DFT results

Within HSE06 on r²SCAN geometries, an O atom (neighbours Zn at 1.99 Å (which has 3 O), Zn at 2.05 Å (3 O), In at 2.16 Å (5 O), In at 2.17 Å (5 O); 2.8 Å from the defect) at an O vacancy (charge 0; the missing O was bonded to 1 In and 3 Zn; nearest metals Zn at 1.6 Å, In at 1.6 Å, Zn at 2.3 Å, Zn at 3.0 Å and Zn at 3.1 Å) in amorphous InGaZnO4 of low density (4.75 g/cm³) (remark: such values missed their lab check; a learned potential made the glass; includes a lasting rearrangement of the glass) is found to have a ¹⁷O quadrupole coupling C_Q (eQV_zz/h) of -3.08 MHz and a quadrupole asymmetry parameter η of 0.86.